Simulation summary

- NiSi(111) (Pnma) deposited on Al2Ge2O7(100) (C2/c): r²SCAN+rVV10 (remark: this method failed a lab check: work of separation) work of separation 1.35 J/m²
- Fm-3m BaS(100) on Pnma GeS(100): r²SCAN+rVV10 work of separation 0.555 J/m², shortest distance across 2.59 Å, interface dipole -1.24 eV
- Ni3Sn4(001) (C2/m) deposited on SnF3(100) (Fm-3m): r²SCAN+rVV10 (remark: this method failed a lab check: work of separation) work of separation 0.376 J/m²
- Bi(0001) (R-3m) deposited on PaN(111) (Fm-3m): r²SCAN+rVV10 work of separation 2.01 J/m², shortest distance across 3.27 Å, contact potential 1.00 eV
- CuInSe2(101) (I-42d) deposited on AlSb(110) (F-43m): r²SCAN+rVV10 work of separation 0.829 J/m², shortest distance across 2.44 Å, interface dipole 0.257 eV
- Ag(110) (Fm-3m) deposited on As2Se3(010) (P2_1/c): r²SCAN+rVV10 (remark: this method failed a lab check: work of separation) work of separation 0.802 J/m²
- SrMg2N2(10-11) (P-3m1) deposited on DyCl3(010) (Cmcm): r²SCAN+rVV10 work of separation 0.329 J/m², shortest distance across 2.67 Å, interface dipole -1.27 eV
- Fm-3m Fe3Si(110) on Fm-3m Au(110): r²SCAN+rVV10 work of separation 3.07 J/m², shortest distance across 2.49 Å, contact potential -0.290 eV
- CuAlSe2(101) (I-42d) deposited on CaF2(111) (Fm-3m), coincidence cell 2: r²SCAN+rVV10 work of separation 0.572 J/m², shortest distance across 1.70 Å, interface dipole 1.69 eV
- SrGeO3(11-1) (C2/c) deposited on BaTe2(101) (I4/mcm): r²SCAN+rVV10 work of separation 1.03 J/m², shortest distance across 2.59 Å, interface dipole -0.00441 eV
- Sr2NI(10-14) (R-3m) deposited on CuInSe2(110) (I-42d), coincidence cell 2: r²SCAN+rVV10 work of separation 0.689 J/m², shortest distance across 2.11 Å, interface dipole -1.92 eV
- Al(110) (Fm-3m) deposited on PtSn2(110) (Fm-3m): r²SCAN+rVV10 work of separation 1.47 J/m², shortest distance across 2.52 Å, contact potential -0.337 eV
- TaO2(100) (P4_2/mnm) deposited on TaN(10-10) (P-6m2), coincidence cell 3: r²SCAN+rVV10 work of separation 2.46 J/m², shortest distance across 2.05 Å, contact potential -1.26 eV
- CoSi2(110) (Fm-3m) deposited on Ga7Te10(01-12) (R32): r²SCAN+rVV10 (remark: this method failed a lab check: work of separation) work of separation 1.10 J/m²
- In(101) (I4/mmm) deposited on TiB2(10-11) (P6/mmm): r²SCAN+rVV10 work of separation 1.90 J/m², shortest distance across 2.34 Å, contact potential -0.587 eV
- Cmcm ZrSi2(021) on C2/c Bi2Se3O10(100): r²SCAN+rVV10 (remark: this method failed a lab check: work of separation) work of separation 1.72 J/m²
- HfZrO4(001) (P2_1) [ferroelectric hafnia (100)] deposited on Sb2Te3(0001) (R-3m): r²SCAN+rVV10 work of separation 0.334 J/m², shortest distance across 3.16 Å, interface dipole 0.212 eV
- CuAu(101) on top of rock salt-structured TaN(001): r²SCAN+rVV10 work of separation 2.24 J/m², work of adhesion (at most twice the metal's surface energy) 2.24 J/m², contact angle 53.6 degrees, spacing 2.57 Å
- YNiSb(110) (F-43m) deposited on HfO2(110) (Fm-3m): r²SCAN+rVV10 work of separation 1.95 J/m², shortest distance across 2.05 Å, interface dipole 1.27 eV
- Cu(111) (Fm-3m) deposited on Y2SiO5(20-1) (C2/c): r²SCAN+rVV10 (remark: this method failed a lab check: work of separation) work of separation 0.967 J/m²
- CaCd2Sb2(0001) (P-3m1) deposited on InP(110) (F-43m): r²SCAN+rVV10 work of separation 0.723 J/m², shortest distance across 2.53 Å, interface dipole -0.485 eV
- C(0001) (P6_3/mmc) deposited on CuS2(100) (Pa-3): r²SCAN+rVV10 work of separation 0.339 J/m², shortest distance across 3.27 Å, contact potential -1.26 eV
- SrY2O4(100) (Pnma) deposited on WSe2(0001) (P6_3/mmc): r²SCAN+rVV10 work of separation 0.390 J/m², shortest distance across 3.24 Å, interface dipole -0.369 eV
- W(100) (Im-3m) deposited on TaN(100) (Fm-3m): r²SCAN+rVV10 work of separation 6.41 J/m², shortest distance across 2.14 Å, contact potential 1.10 eV
- ZrCl2(0001) (R3m) deposited on MnO2(100) (P4_2/mnm): r²SCAN+rVV10 work of separation 0.418 J/m², shortest distance across 3.10 Å, interface dipole -2.75 eV
- Na(111) (Im-3m) deposited on Nb3Te(110) (Pm-3n), coincidence cell 4: r²SCAN+rVV10 work of separation 1.27 J/m², shortest distance across 3.12 Å, contact potential -0.884 eV
- P21/c Pd7Se2(001) on P-421c Pd4Se(100): r²SCAN+rVV10 work of separation 2.91 J/m², shortest distance across 2.42 Å, contact potential 0.244 eV
- ZnSnAs2(110) (I-42d) deposited on SiO2(01-11) (P3_221): r²SCAN+rVV10 work of separation 0.442 J/m², shortest distance across 1.80 Å, interface dipole -0.464 eV
- W2C(010) (Pbcn) deposited on IrO2(100) (P4_2/mnm): r²SCAN+rVV10 work of separation 4.84 J/m², shortest distance across 1.96 Å, contact potential -1.36 eV
- Cr3C2(001) (Pnma) deposited on ZrSi2(021) (Cmcm): r²SCAN+rVV10 work of separation 3.55 J/m², shortest distance across 1.96 Å, contact potential -0.102 eV
- SnSe(010) (Cmcm) deposited on SrIn2P2(0001) (P6_3/mmc): r²SCAN+rVV10 work of separation 0.858 J/m², shortest distance across 2.66 Å, interface dipole -0.556 eV
- I-4 Ni3P(110) on F-43m TiPtSn(110): r²SCAN+rVV10 (remark: this method failed a lab check: work of separation) work of separation 2.77 J/m²